1. wurtzite zinc(II) sulfide, (11-20) facet, film 7.7 angstroms in thickness: GGA-PBE average nearest-neighbour interatomic distance 2.294 Å, geometric slab thickness excluding atomic radii 6.025 Å, minimum interatomic distance 2.266 Å
2. Zn2SSe (P3m1), (11-20) surface, 7.9 Å film: GGA-PBE average nearest-neighbour interatomic distance 2.336 Å, geometric slab thickness excluding atomic radii 6.474 Å, minimum interatomic distance 2.269 Å
3. tetragonal GaIn<sub>2</sub>P<sub>3</sub> (I-4m2), (100) facet, film 4.0 angstroms in thickness: GGA-PBEsol average nearest-neighbour interatomic distance 2.397 Å, geometric slab thickness excluding atomic radii 2.655 Å, minimum interatomic distance 2.288 Å
4. Al<sub>4</sub>TeSeSO, sheet: r²SCAN average nearest-neighbour interatomic distance 2.194 Å, distance between the outermost atomic planes 5.162 Å, unit cell dimension a 3.595 Å, b lattice parameter 6.120 Å, mean bond length at the S site for 3-fold coordination 2.293 Å, mean bond length at the O site for 3-fold coordination 1.935 Å